Q: What does PBE+U give for Sr$_{4}$WCr$_{3}$O$_{12}$ [P4/mmm, No. 123]?
A: The formation energy is -2.8 eV/atom.

Task: estimate the DFT (PBEsol) result for WSe$_{3}$ [P6/mmm, No. 191].
Answer: formation energy 0.2 eV/atom

Q: What does SevenNet-l3i5 (machine-learned potential) give for HfZr$_{2}$RuN$_{2}$ [Amm2, No. 38]?
A: The formation energy is -0.9 eV/atom.

Task: estimate the SevenNet-0 (machine-learned potential) result for SnGeO$_{2}$Se$_{2}$ [Cmmm, No. 65] (remark: doubtful: it relaxed to a cell whose proportions differ from the given one's by over 8%).
Answer: formation energy -0.7 eV/atom

Task: estimate the r2SCAN+D4 result for InAl$_{2}$AsP$_{2}$ [Cm, No. 8].
Answer: formation energy -0.6 eV/atom

Q: What does DFT (r2SCAN) give for Zr3TiSe8 [Pmm2]?
A: The formation energy is -1.4 eV/atom.

Q: What does SevenNet-l3i5 (machine-learned potential) give for Ga$_{7}$N$_{2}$As$_{5}$ [R3m, No. 160]?
A: The formation energy is -0.1 eV/atom.

Task: estimate the PET-OMat-S (machine-learned potential) result for B2 ZnAu.
Answer: formation energy -0.2 eV/atom
As measured, it has a formation enthalpy of -0.239 eV/atom (298 K).

Task: estimate the DFT (r2SCAN) result for GeSb$_{2}$Te$_{4}$ [R3m, No. 160] (remark: doubtful: it includes the strain energy of another functional's geometry).
Answer: formation energy -0.1 eV/atom
In the lab, GeSb2Te4 (phase not stated) shows a formation enthalpy of -92 kJ/mol.

Q: What does optB88-vdW give for SnSiGe2 [P3m1] (remark: doubtful: it includes the strain energy of another functional's geometry)?
A: The formation energy is 0.1 eV/atom.

Q: What does DFT (r2SCAN) give for SiO$_{2}$ [P6$_{2}$22, No. 180] (remark: doubtful: it includes the strain energy of another functional's geometry)?
A: The formation energy is -2.9 eV/atom.
In experiments on SiO2 (amorphous), the formation enthalpy is -903.49 kJ/mol (298.15 K).

Q: What does DFT (r2SCAN) give for KPb$_{2}$Br$_{5}$ [I4/mcm, No. 140]?
A: The formation energy is -1.4 eV/atom.

Task: estimate the MACE-MPA-0 (machine-learned potential) result for FeGa [Pm-3m].
Answer: formation energy -0.1 eV/atom

Task: estimate the DFT (PBEsol) result for K3BaSe2I [P4/mmm].
Answer: formation energy -1.4 eV/atom

Task: estimate the PET-OMat-S (machine-learned potential) result for NbVN$_{2}$ [P$\bar{6}$m2, No. 187].
Answer: formation energy -1.1 eV/atom

Q: What does DFT (PBE) give for Ca$_{2}$CdZnO$_{4}$ [Pm, No. 6]?
A: The formation energy is -2.0 eV/atom.